r2SCAN+rVV10 predicts that VRh3 in Pm-3m (-0.8% biaxial strain in the (001) plane) has an average v_F of 5.157 10⁵ m/s, a strain energy of 2.654 meV/atom and a mean in-plane stress σ_∥ (positive = tensile) of -3.992 GPa. hybrid DFT (HSE06) gives CsCl-type YbIn an average v_F of 9.622 10⁵ m/s. DFT (r2SCAN) predicts that Ti3Sn in #221 (-1.6% isotropic strain within the (001) plane) has an average v_F of 1.937 10⁵ m/s, a strain energy of 3.168 meV/atom and a mean in-plane stress σ_∥ (positive = tensile) of -1.546 GPa. LAK gives Ag2PdSn in #156 (remark: doubtful) an average v_F of 8.529 10⁵ m/s. DFT (PBEsol) gives SrZnSn in #187 (remark: doubtful) an average v_F of 4.349 10⁵ m/s. DFT (r2SCAN) predicts that L12 TiRh3 (+1.2% isotropic strain within the (110) plane) has an average v_F of 4.128 10⁵ m/s, a strain energy of 5.806 meV/atom and a mean in-plane stress σ_∥ (positive = tensile) of 5.873 GPa. WC gives CsCl-type ScAs (remark: doubtful) an average v_F of 2.911 10⁵ m/s. MS-B86bl predicts that CdTa2Mo in P4/mmm (on the lattice of CdZr2Mo) (remark: doubtful) has an average v_F of 2.515 10⁵ m/s.